Calculated properties

Bi3SbP4S4 (P1, triclinic); HSE06+D3; avg. distance from Bi to its 2 NNs 2.624 Å